formula	method	result
P63/mmc Cr2AlC(0001) on R-3m KNdTe2(10-14)	r²SCAN+rVV10	d_min (film–substrate) 2.61 Å; dipole-induced potential shift at the interface 1.59 eV
cubic Si(110) on top of trigonal BeF₂(101̄1)	r²SCAN+rVV10	d_min (film–substrate) 1.75 Å
R32 Ni3Se2(01-12) on R-3m B(11-20)	r²SCAN+rVV10	d_min (film–substrate) 1.98 Å; dipole-induced potential shift at the interface 0.68 eV
W(110) (Im3̄m) on top of hexagonal InN(101̄0)	r²SCAN+rVV10	d_min (film–substrate) 1.94 Å; dipole-induced potential shift at the interface 0.31 eV